First-principles data

crystal & system & theory & remark & E$_{c}$,int from the path's maximum slope, forward direction [MV/cm] & E$_{c}$,int from the path's maximum slope, backward direction [MV/cm] \\
\hline
polar orthorhombic (Pca21) HfO2 with Gd on 6.25% of the cation sites and compensating vacancies on 1.56% of the O sites & (111) film at +2% biaxial strain, one quasi-random Hf30Gd2O63 cell, uniform polarization reversal with oxygen crossing the cation planes, through Pbcm & DFT-PBEsol & the same calculation in r2SCAN+rVV10 missed its lab check; real films switch at far lower fields & 19.7 & 19.0 \\
ZrO$_{2}$ in the polar orthorhombic phase (space group Pca2_1, No. 29) with uncompensated V_O on 1.56% of O sites & (001) film, 0% biaxial strain, Zr$_{32}$O$_{63}$ supercell, uniform switching with O crossing the cation planes via Pbcm & DFT (LDA) & the same calculation in r2SCAN+rVV10 missed its lab check; real films switch at far lower fields & 13.7 & 13.6 \\
polar orthorhombic (Pca21) HfO2 with Y on 6.25% of the cation sites and Mo on 3.12% of the cation sites & stress-free, one quasi-random Hf29Y2MoO64 cell, uniform polarization reversal with the polar and spacer layers swapping roles & DFT-PBEsol & the same calculation in r2SCAN+rVV10 missed its lab check; another path to the same state is lower; real films switch at far lower fields & 13.6 & 13.9 \\
polar Pca2₁ phase of ZrO$_{2}$ with 6.25 cat.% In and compensating vacancies on 1.56% of O sites & (001) film, -2% biaxial strain, Zr$_{30}$In$_{2}$O$_{63}$ SQS cell, homogeneous polarization switching via the tetragonal phase & r2SCAN+rVV10 & this method missed its lab check; real films switch at far lower fields & 8.4 & 9.4 \\
polar Pca2₁ phase of ZrO$_{2}$ with 6.25 cat.% Lu and compensating vacancies on 1.56% of O sites & ε = -2% (biaxial), (111) film, Zr$_{30}$Lu$_{2}$O$_{63}$ SQS supercell, uniform P reversal, spacer and polar layers trading places & r2SCAN+rVV10 & this method missed its lab check; real films switch at far lower fields & 8.7 & 6.2 \\
N-doped Pca2₁ Hf$_{0.5}$Zr$_{0.5}$O$_{2}$ with N substituting on 3.12% of the anion sublattice and compensating O vacancies on 1.56% of O sites & (001) film, -2% biaxial strain, Hf$_{16}$Zr$_{16}$O$_{61}$N$_{2}$ SQS cell, homogeneous polarization switching via the tetragonal phase & DFT-PBEsol & the same calculation in r2SCAN+rVV10 missed its lab check; real films switch at far lower fields & 12.2 & 9.1 \\
Hf$_{0.5}$Zr$_{0.5}$O$_{2}$ (orthorhombic, Pca21, polar) with 1.56% of the anions replaced by N and 1.56% by F & stress-free, single Hf$_{16}$Zr$_{16}$O$_{62}$NF special quasirandom structure, collective polarization reversal through the nonpolar tetragonal intermediate & r2SCAN+rVV10 & this method missed its lab check; real films switch at far lower fields & 15.2 & 14.5 \\
wurtzite Al0.67Sc0.33N with As on 2.08% of the anion sites & stress-free, one quasi-random Al32Sc16N47As cell, uniform polarization reversal through the layered hexagonal structure & DFT-r2SCAN & the same calculation in r2SCAN+rVV10 missed its lab check; real films switch at far lower fields & 16.0 & 15.4 \\
wurtzite-type BeO with magnesium substituted on 41.7% of the cation sites & zero external stress, single Be$_{28}$Mg$_{20}$O$_{48}$ SQS cell, concerted ferroelectric switching via layered hexagonal geometry & DFT (LDA) & the same calculation in r2SCAN+rVV10 missed its lab check; real films switch at far lower fields & 32.7 & 40.2 \\
polar orthorhombic (Pca21) HfO2 with Li on 6.25% of the cation sites and compensating vacancies on 4.69% of the O sites & stress-free, one quasi-random Hf30Li2O61 cell, uniform polarization reversal through the tetragonal structure & DFT (LDA) & the same calculation in r2SCAN+rVV10 missed its lab check; the tetragonal structure is distorted; real films switch at far lower fields & 9.2 & 12.8 \\
orthorhombic Pca2_1 ZrO$_{2}$:Mg (3.12% of cation sites) with compensating vacancies on 1.56% and additional uncompensated vacancies on 3.12% of the O sites & zero external stress, one special quasi-random Zr$_{31}$MgO$_{61}$ cell, domain-wall-free switching with interchange of the spacer and polar layers & DFT-r2SCAN & the same calculation in r2SCAN+rVV10 missed its lab check; real films switch at far lower fields & 7.2 & 3.0 \\
polar Pca2₁ phase of HfO$_{2}$ with 6.25 cat.% Sc and compensating vacancies on 1.56% of O sites & ε = -2% (biaxial), (111) film, Hf$_{30}$Sc$_{2}$O$_{63}$ SQS supercell, uniform P reversal, oxygen moving across the cation planes via a Pbcm structure & DFT-PBEsol & the same calculation in r2SCAN+rVV10 missed its lab check; real films switch at far lower fields & 19.1 & 20.4 \\